An O atom (of a hydroxyl; neighbours In at 2.11 Å (which has 5 O), Zn at 2.12 Å (4 O), Zn at 2.42 Å (5 O); H at 0.985 Å; 0.99 Å from the defect) at interstitial H (charge -1; as a hydroxyl; nearest metals Zn at 2.3 Å, Ga at 2.5 Å, In at 2.5 Å, Zn at 2.7 Å and Ga at 2.8 Å) in amorphous phase of In-Ga-Zn-O with 4:1:1 cation stoichiometry was studied in r²SCAN (remark: not checked against measurements; a learned potential made the glass; it may ionize in a larger cell; metals trap two of the electrons, and in HSE06 such forms are almost never as stable as charge +1; without the cell's charged background, about 0.2 eV higher per unit of positive charge; with the core hole its sign may differ), where its ΔE_B(O 1s, initial state) with respect to the pristine-film O average equals 0.40 eV and its initial-state contribution to the O 1s binding energy shift, referenced to the same atom with no defect present equals 0.10 eV. the ion-pair process e⁻ + Rh(SiH3)(CO)2 → [Rh(SiH3)(CO)]⁻ + [CO]⁺ + e⁻ (gas phase) was studied in PBE0-D3(BJ)//ωB97X-D3(BJ) (remark: not checked against measurements), where its thermochemical threshold at 0 K equals 14.24 eV. Within r2SCAN-D4//ωB97X-D3(BJ), the gas-phase dissociation Ir(C5Me5)(cod) → Ir(cod) + C5Me5 (cod: 1,5-cyclooctadiene) (remark: not checked against measurements) is found to have a dissociation energy at 0 K of 4.79 eV. Within HSE06 on r2SCAN geometries, an O atom (bonded to 2 In and 1 Ga; 2.95 Å from the defect) at interstitial H (charge -1; as a hydroxyl; nearest metals Zn at 2.4 Å, In at 2.7 Å, In at 2.8 Å, Zn at 2.9 Å and In at 2.9 Å) in amorphous InGaZnO4 of low density (4.75 g/cm³) (remark: such values missed their lab check; a learned potential made the glass; metals trap two of the electrons, and in HSE06 such forms are almost never as stable as charge +1; includes a lasting rearrangement of the glass) is found to have a ¹⁷O NMR quadrupolar coupling parameter C_Q of 5.50 MHz.